Simulation summary

GGA-PBEsol predicts that a sheet of MgBrAt in C2/m (1 layer) has an ionization energy of 5.77 eV. N12-SX predicts that a (110) slab of magnesium vanadium oxide MgVO3 in Cmcm (9.3 Å film) has an ionization energy of 5.48 eV. WC gives a (010) slab of rubidium palladium oxide Rb2PdO2 in Cmc21 (11.2 Å film) an ionization energy of 1.46 eV. rVV10 predicts that a sheet of MnS2O6F2 in P-3 (3 layers) has an ionization energy of 6.39 eV. r2SCAN+D3(BJ)-ATM gives a (010) slab of strontium calcium oxide SrCa4O5 in C2/m (3.4 Å film) an ionization energy of 3.77 eV. HSE gives a (11-20) slab of lanthanum iridium cobalt oxide LaIrCoO6 in P312 (5.0 Å film) (remark: doubtful) an ionization energy of 7.37 eV. HISS+SOC gives a (100) slab of mercury zinc telluride HgZnTe2 in Pmn21 (6.6 Å film) an ionization energy of 5.64 eV. HSE06+D3(BJ) predicts that the (11-20) surface of GaAlNP in P3m1 (7.0 Å film) has an ionization energy of 5.85 eV. HSE gives the (110) surface of TiRhAs in F-43m (4.1 Å film) an ionization energy of 4.43 eV. PBEsol+D3(BJ) gives a (100) slab of barium strontium cadmium arsenide BaSrCdAs2 in Cmc21 (9.0 Å film) an ionization energy of 3.29 eV. r2SCAN+D3(BJ)-ATM gives the (11-20) surface of In5NP4 in R3m (6.1 Å film) an ionization energy of 5.25 eV. HSE gives a neutral S antisite on the W site (6-fold site) in a sheet of WSTe (36-atom cell) an ionization energy of 5.00 eV. HSE gives the (100) surface of RbBa2TaO5 in Immm (8.1 Å film) an ionization energy of 4.27 eV. GGA-PBEsol gives a (010) slab of CdZn4S2Te3 in Cm (6.2 Å film) an ionization energy of 5.51 eV. r2SCAN+rVV10 predicts that a (11-20) slab of GaB3N3P in P3m1 (5.8 Å film) has an ionization energy of 5.00 eV. GGA-PBEsol predicts that a neutral Y vacancy defect in a sheet of yttrium bromide YBr3 (32-atom cell) has an ionization energy of 6.88 eV.